First-principles data

r²SCAN+rVV10 gives a surface Zr atom (bonded to 6 O, and to O of the adsorbate; 1.1 Å below the adsorbate-free surface's top heavy atom) beside intact adsorbed N2O on bare monoclinic ZrO2(-111) (coverage 0.75 per nm²) a shortest bond length Zr-O of 2.04 Å, a longest bond length Zr-O of 2.27 Å and a bond length Zr-O (to the adsorbate) of 2.54 Å.